Q: What does r²SCAN give for a W–C defect pair (W_{Hf}–C_{O}) in m-HfO2 (charge -1, at a 4-fold site of O, C1 symmetry, local vibrational mode: the only one, mainly a stretch of W-C) (remark: its lab check passed, but had no case like this)?
A: The harmonic frequency is 981 cm^-1 and the harmonic frequency with ¹³C substituted for ¹²C at the defect C atom is 947 cm^-1.

Task: estimate the HSE06 on r2SCAN geometries result for an O atom (bonded to 1 In and 2 Ga; 3.42 Å from the defect) at an O vacancy holding one H (charge -1; as H on metal; the missing O was bonded to 1 Ga and 2 Zn; nearest metals Ga at 1.8 Å, Zn at 2.1 Å, Zn at 2.6 Å, In at 2.9 Å and Ga at 3.1 Å) in a-InGaZnO4 (low density, 5.53 g/cc) (remark: such values missed their lab check; a learned potential made the glass; the structure isn't a minimum in HSE06; it may ionize in a larger cell; metals trap two of the electrons, and in HSE06 such forms are almost never as stable as charge +1; includes a lasting rearrangement of the glass).
Answer: ¹⁷O quadrupole coupling constant (C_Q) 4.32 MHz

Q: What does HSE06+rVV10 on r2SCAN+rVV10 geometries give for one Cs atom on free-standing pristine monolayer 1H-WS2 (where it lands, in a periodic sheet of 81 atoms) (remark: the spin state depends on the k-mesh)?
A: The top filled electronic level, measured from the vacuum level on the side where the atom sits is -2.78 eV and the ε_LUMO relative to E_vac on the atom's side is -2.54 eV.

Q: What does transition-state theory on rev-vdW-DF2//r2SCAN+rVV10 give for Mo(CO)6 adsorbed on a full inhibitor layer of 1,2,4-triazole (bound by triazole + OH* → C2H2N3* + H2O; 3.4 per nm²), less one molecule per cell, on amorphous SiO2 surface bearing 4.1 OH groups per nm² (1.45 nm² cell) (remark: not checked against measurements; one patch of a glass that a learned potential made; the slab has a lower form; with estimated vibrations)?
A: The k_B T² d ln k_des/dT for molecular desorption at 250 °C is 0.45 eV, the base-10 logarithm of the rate constant for desorption of the intact molecule in s⁻¹ at 150 °C is 11.1, the base-10 logarithm of the rate constant for desorption of the intact molecule in s⁻¹ at 250 °C is 12.1 and the base-10 logarithm of the rate constant for desorption of the intact molecule in s⁻¹ at 350 °C is 12.8.

Task: estimate the r²SCAN result for O_i defect in amorphous In-Zn oxide, cation ratio In:Zn = 1:2 (charge -1, with O bonded to Zn at 1.94 Å, Zn at 1.95 Å, Zn at 1.99 Å, In at 2.27 Å) (remark: a learned potential made the glass; a lower form of another sort isn't counted).
Answer: Bader effective charge of that O -1.14 e

Task: estimate the r²SCAN result for monoclinic P21/c ZrO2 with 3.12% cation-site Mg doping and 1.56% of O sites vacant for charge compensation (stress-free, one quasi-random Zr31MgO63 cell) (remark: not checked against measurements).
Answer: orientationally averaged ε_∞ 4.77

Q: What does rev-vdW-DF2 give for cleavage of a bond to H in SiHN(C(CH3)(NCH3))(CH3)* forming SiN(C(CH3)(NCH3))(CH3)* and H* on CoSi(100) terminated by a mixed Co/Si layer (remark: this method missed its lab check)?
A: The forward activation barrier from the adsorbed reactant is 0.28 eV.

Q: What does r2SCAN-D4//PBE0-D3(BJ) give for the gas-phase reaction YFCl2 → YCl2 + F (remark: not checked against measurements)?
A: The bond dissociation enthalpy at 298 K is 658.2 kJ/mol.

Task: estimate the r2SCAN+rVV10 result for EtSH adsorbed on Ge(100)-(2×1), with one OH and one H on each dimer, and every OH on the same side of the row (coverage 0.78 per nm², intact).
Answer: net Bader charge of the adsorbate 0.04 e and vacuum-level change caused by the adsorbate 0.01 eV

Task: estimate the transition-state theory on HSE06-D3(BJ)//r2SCAN+rVV10 result for the reaction [C5H7O2]* + Hf(NMe2)4 → NMe2* + [C5H7O2]Hf(NMe2)3* (Hf(NMe2)4 = tetrakis(dimethylamido)hafnium) at a full inhibitor layer of acetylacetone (enol) (bound by Hacac + OH* → C5H7O2* + H2O; 3.0 per nm²) on hydroxylated monoclinic ZrO2(-111), with 4.5 bridging OH per nm² (1.33 nm² cell, gas at 10 Pa) (remark: not checked against measurements; from a constrained structure, not a true saddle; with estimated vibrations).
Answer: log10 of the forward rate constant from the adsorbed state (s⁻¹) at 250 °C -33.1

Task: estimate the ωB97M-V//ωB97X-D3(BJ) result for the gas-phase dissociative ionization e⁻ + Te(SiMe3)F → TeF + SiMe3⁺ + 2 e⁻ (remark: not checked against measurements).
Answer: E_th (thermochemical, 0 K) 8.92 eV

Task: estimate the harmonic transition-state theory on rev-vdW-DF2 result for CH3CH* → CH3C* + H* on Ru/Si-terminated RuSi(110) with the CsCl structure (remark: this method missed its lab check on barriers).
Answer: log10 k_fwd (s⁻¹) at 200 °C 12.1, log10 k_fwd (s⁻¹) at 300 °C 12.3, log10 k_fwd (s⁻¹) at 400 °C 12.4 and log10 of the reverse reaction rate per site in s⁻¹ at unit coverages and 300 °C 9.6

Q: What does ωB97M-V//r2SCAN+rVV10 give for Ta(NtBu)(NEt2)3 adsorbed on bare bixbyite Y2O3(111) (coverage 0.52 per nm², intact) (remark: not checked against measurements)?
A: The energy of adsorption, negative when adsorption is favorable is -3.17 eV.

Task: estimate the ωB97M-V//ωB97X-D3(BJ) result for gaseous Rh(NH2)2 (name: diamidorhodium) (remark: not checked against measurements).
Answer: electron affinity (vertical) 1.01 eV

Q: What does transition-state theory on r2SCAN+rVV10 give for the reaction MoO2Cl2 → MoO2Cl* + Cl* at a full inhibitor layer of bis(dimethylamino)dimethylsilane (bound by SiMe2(NMe2)2 → SiC6H17N2* + ½ H2; 1.9 per nm²), less one molecule per cell, on bare ruthenium(0001) (1.57 nm² cell, gas at 10 Pa) (remark: not checked against measurements; an upper limit; with estimated vibrations)?
A: The log10 of the probability of reaction per gas-surface collision at 400 °C is 0.0.

Q: What does HSE give for interstitial H near the interface of Al2O3 on As-terminated In0.5Ga0.5As(001) (1.6 Å into the In0.5Ga0.5As from interface 2, the lower As-terminated (001) face of In0.5Ga0.5As against Al2O3, bonded to 1 As at charge +1, bonded to 1 As at charge -1) (remark: one site in one model; a metastable level; not converged with the cell's size; this method missed its lab check)?
A: The 0/-1 CTL relative to the In0.5Ga0.5As VBM is 0.52 eV, the conduction band minimum of In0.5Ga0.5As minus the (0/-1) charge transition level is 0.00 eV, the thermodynamic transition level ε(0/-1) relative to the valence band maximum of amorphous Al2O3 is 4.10 eV and the E_CBM(a-Al2O3) − ε(0/-1) is 1.34 eV.

Task: estimate the GGA-PBEsol result for wurtzite AlN with 4.17% Li and 8.33% Si on the cation sublattice (stress-free, one quasi-random Al42Si4Li2N48 cell).
Answer: static dielectric constant perpendicular to c at fixed strain 8.42 and static dielectric constant along c at fixed strain 10.01

Q: What does PBE0-D3(BJ)//ωB97X-D3(BJ) give for dissociative electron capture by gaseous HSO2 to give SO2⁻ and atomic hydrogen (remark: not checked against measurements)?
A: The E_th (thermochemical, 0 K) is -0.36 eV.

Task: estimate the r2SCAN + T-matrix and Boltzmann transport result for an Al atom occupying a C lattice site (Al_{C}) in zinc blende SiC (charge +1, 2 unpaired electrons, no free-carrier scattering, 1e20 defects/cm³) (remark: this method missed its lab check on dopants that give free carriers; the defect's scattering is probably a little low; leaves out scattering by the defect's spin or reorientation; may not be converged in the phonon mesh; rough, as its electronic state depends on the k-points).
Answer: relative decrease in lattice thermal conductivity κ_L at room temperature 63 % and Δ(1/κ) at room temperature 3.4 m K/kW

Q: What does B2GP-PLYP-D3(BJ)//ωB97X-D3(BJ) give for the gas-phase dissociative ionization e⁻ + Rh(MeCp)(C2H4)2 → Rh(C2H4)2⁺ + MeCp + 2 e⁻ (remark: not checked against measurements; a ground state's spin is unsure)?
A: The E_th (thermochemical, 0 K) is 10.68 eV.

Q: What does r2SCAN+rVV10 give for AlN:Yb (8.33 cat%), layered hexagonal structure with the layers fixed flat (stress-free, one quasi-random Al44Yb4N48 cell) (remark: not checked against measurements)?
A: The energy above the wurtzite phase is 205.9 meV per formula unit.

Q: What does transition-state theory on HSE06-D3(BJ)//r2SCAN+rVV10 give for the reaction Ge2H6 → Ge2H5* + H* (with the H going to the surface's N, opening one of the surface's Si-N bonds) on a-Si3N4 with 4.3 NH2/nm² and 4.3 NH/nm² (1.16 nm² cell, gas at 10 Pa) (remark: r2SCAN+rVV10 missed its lab check on sticking probabilities; its edge-sharing tetrahedra may be unusually reactive; one patch of a glass that a learned potential made; the product can fall back, so it assumes a further step that takes 1 s; the slab has a lower form; with estimated vibrations)?
A: The log10 of the net rate per site in s⁻¹ at 150 °C, ignoring competing reactions is -9.6, the log10 of the net rate per site in s⁻¹ at 250 °C, ignoring competing reactions is -10.1, the log10 of the net rate per site in s⁻¹ at 350 °C, ignoring competing reactions is -10.5 and the log10 of the net rate per site in s⁻¹ at 450 °C, ignoring competing reactions is -10.7.

Task: estimate the r²SCAN result for F on O's site in amorphous In-Ga-Zn oxide (In:Ga:Zn = 10:1:1) (mean over sites, Fermi level at the conduction band minimum, against ½F2 and ½O2) (remark: a learned potential made the glass; not checked against measurements; some sites trap no further electrons).
Answer: defect formation energy, q = +1 -1.54 eV

Q: What does HSE06-D3//r2SCAN+rVV10 give for In(acac)3 adsorbed on hydroxylated β-Ga2O3(010), with 5.8 terminal OH and 5.8 bridging OH per nm² (coverage 0.49 per nm², intact) (remark: not checked against measurements; partly dissociated, with a bond stretched by over 18%)?
A: The energy of adsorption, negative when adsorption is favorable is -1.69 eV.

Task: estimate the ωB97X-D3(BJ) result for gaseous MoH2Cl2⁻ (quartet, anion of: dichlorodihydridomolybdenum).
Answer: net Hirshfeld charge on the Mo atom 0.25 e, Hirshfeld charge on each H atom -0.18 e, Hirshfeld charge on each Cl atom -0.44 e, Hirshfeld N_α − N_β for the Mo atom 2.68, per-atom H Hirshfeld spin population 0.03 and per-atom Cl Hirshfeld spin population 0.14

Q: What does PBE0-D3(BJ) give for gaseous Cu(iPrCp)?
A: The dipole moment μ is 2.04 D, the HOMO energy, E_HOMO is -5.47 eV, the computed ΔE_HOMO-LUMO is 3.36 eV, the zero point energy is 438.1 kJ/mol, the standard molar entropy at 298 K is 406 J/(mol K) and the harmonic wavenumber of the strongest infrared band is 769 cm^-1.

Q: What does HSE give for an N dangling bond (backed by two Si) with Se in place of the N near the interface of SiO2 on Si3N4 (6.0 Å into the amorphous Si3N4 from interface 2) (remark: one site in one model; shallow levels aren't counted)?
A: The stable defect charge at E_F − E_V = 0, with E_V that of a-Si3N4 is 2 e and the stable charge state with the Fermi level at the conduction band minimum of a-Si3N4 is 0.00 e.

Q: What does detailed balance with unit sticking on optB88-vdW//rev-vdW-DF2 give for CH2CHCHCH2 adsorbed on the Rh (211) facet (remark: the same calculation in rev-vdW-DF2 missed its lab check on binding energies)?
A: The base-10 logarithm of the desorption rate constant in s⁻¹ at 200 °C is -11.6, the base-10 logarithm of the desorption rate constant in s⁻¹ at 300 °C is -6.5 and the base-10 logarithm of the desorption rate constant in s⁻¹ at 400 °C is -3.0.

Task: estimate the PBE0-D3(BJ) result for the gas-phase reaction Sn(iPr)(NMe2)3 → Sn(iPr)(NMe2)2 + NMe2 (remark: not checked against measurements).
Answer: bond dissociation enthalpy at 298 K 226.8 kJ/mol and reaction entropy at 298 K and 1 bar 200 J/(mol K)

Q: What does PBEsol + Boltzmann transport with a constant mean free path give for Sc2Ni2In (P4/mbm, no. 127) (r2SCAN structure) (remark: the same calculation in r2SCAN missed its lab check; so anisotropic that a polycrystal's value can lie far from the mean)?
A: The Hall carrier density at 295 K from the absolute value of the average Hall coefficient is 3.42 ×10²² cm⁻³ and the Hall mobility μ_H at 295 K per nanometer of mean free path is 1.10 cm² V⁻¹ s⁻¹.

Q: What does r2SCAN+rVV10 give for a Sb atom occupying a Mo lattice site (Sb_{Mo}) in molybdenite (MoS2) (P63/mmc, no. 194)?
A: The unpaired electron count at charge 0 is 1, the unpaired electron count at charge -1 is 0.0 and the on-site magnetic moment of Sb in the 0 charge state, integrated over the PAW sphere is 0.01 μB.

Q: What does PBEsol (partly with r2SCAN force constants) + T-matrix and Boltzmann transport give for a F atom occupying an O lattice site (F_{O}) in α-Al2O3 (R-3c, no. 167) (charge -1, F relaxed off the site, like an interstitial beside a vacancy, no free-carrier scattering, 1e20 defects/cm³) (remark: the same calculation in r2SCAN missed its lab check on dopants that give free carriers; the defect's scattering is probably a little low)?
A: The phonon thermal conductivity normal to the c-axis at room temperature is 24.3 W m⁻¹ K⁻¹ and the lattice thermal conductivity along the c axis at room temperature is 24.6 W m⁻¹ K⁻¹.